Calculated properties

* distorted form of the adsorbate-free c-TaN(100) surface, N atom (bonded to 2 C and Ta, and to Ta of the surface; N-C 1.47 Å, N-Ta 2.27 Å, N-surface Ta 2.33 Å) of intact adsorbed Ta(NMe2)5, adsorption density 0.65 nm⁻²: r2SCAN on r2SCAN+rVV10 geometries (remark: the thin slab distorts; the surface is metastable, as it has a lower form; partly dissociated, with a bond stretched by over 18%) Bader atomic charge q(N) in the electronic ground state -1.28 e, final-state Bader charge of N, including the core-hole charge -1.20 e, Bader electrons gained by the adsorbate upon core-hole creation (overestimates the charge transfer) 0.64
* missing O atom near the interface of noncrystalline Al2O3 with the β-Ga2O3(-201) surface, depth in a-Al2O3 = 0.7 Å, relative to interface 2: TASK (remark: one site in one model; a lower structure may be missing; the same calculation in HSE06 missed its lab check) charge transition level (CTL) +2/0 with the β-Ga2O3 VBM set to zero 3.20 eV